Calculated properties

Task: estimate the rev-vdW-DF2 result for the (100) surface of Nb5Pd2 (space group I4/mmm) (4.9 Å film) (remark: doubtful: it includes the strain energy of another functional's geometry).
Answer: surface energy 2.5 J/m2

Q: What does r2SCAN give for the (100) surface of La5GaSe4 (space group I4/m) (19.2 Å film)?
A: The surface energy is 0.9 J/m2.

Task: estimate the HSE06 result for the (100) surface of Cd2HgTe3 (space group Pmn2_1) (film thickness 9.2 Å).
Answer: surface energy 0.2 J/m2

Task: estimate the r2SCAN+SOC result for the (10-10) surface of MgLaZn (space group P-62m) (film thickness 19.1 Å) (remark: doubtful: it includes the strain energy of another functional's geometry).
Answer: surface energy 1.0 J/m2

Q: What does LDA give for the (110) surface of La2ScZn (space group P4mm) (film thickness 5.0 Å) (remark: doubtful: it includes the strain energy of another functional's geometry)?
A: The surface energy is 1.0 J/m2.

Q: What does r2SCAN give for the (10-10) surface of Pd6Cu2Ge (space group P-62m) (18.8 Å film)?
A: The surface energy is 1.5 J/m2.

Task: estimate the MACE-MPA-0 (machine-learned potential) result for the (100) surface of Sn2MnTe4 (space group C2/m) (film thickness 20.3 Å).
Answer: surface energy 0.2 J/m2

Q: What does HSE03 give for the (110) surface of SrAuAs (space group I4_1md) (film thickness 7.7 Å) (remark: doubtful: it includes the strain energy of another functional's geometry)?
A: The surface energy is 0.6 J/m2.